Compound & Space group & Functional & Remark & Formation energy per atom [eV/atom] \\
\hline
TaGe$_{2}$ & I4/mmm, No. 139 & optB88-vdW & - & -0.02 \\
Zr2RuN3 & P-3m1 & HSE06 hybrid DFT & doubtful: it includes the strain energy of another functional's geometry & -1.17 \\
InAgAu & F$\bar{4}$3m, No. 216 & DFT (PBEsol) & - & -0.06 \\
Ge$_{2}$SnTeS$_{3}$ & Cm, No. 8 & HSE06 hybrid DFT & - & -0.18 \\
Ta3RuCd2 & P4/mmm & DFT-LDA & - & 0.10 \\
NbTa$_{3}$AsP$_{3}$ & Cm, No. 8 & HSE06 hybrid DFT & - & -1.03 \\
RhCuLaGe$_{2}$ & I$\bar{4}$m2, No. 119 & PET-OMat-S (machine-learned potential) & - & -0.67 \\
AlFeRh$_{2}$ & P4/mmm, No. 123 & MACE-MPA-0 (machine-learned potential) & - & -0.60 \\
CuNiAs & P4/nmm, No. 129 & HSE06 hybrid DFT & - & -0.18 \\
SnMg$_{4}$GeO$_{8}$ & F$\bar{4}$3m, No. 216 & r2SCAN meta-GGA & - & -2.51 \\
Li$_{2}$RbF$_{3}$ & Immm, No. 71 & SevenNet-l3i5 (machine-learned potential) & - & -2.87 \\
AuKICl & R3m, No. 160 & DFT (PBEsol) & - & -0.94 \\